Crystal & Symmetry & Theory & Remark & Mixing energy relative to Pb$_4$STe$_3$ and Pb$_4$SSe$_3$ in the P4/mmm structure [meV atom⁻¹] \\
\hline
tetragonal Pb₄STeSe₂ & P4/mmm, no. 123 & LDA & doubtful: it includes the strain energy of another functional's geometry & 11.7 \\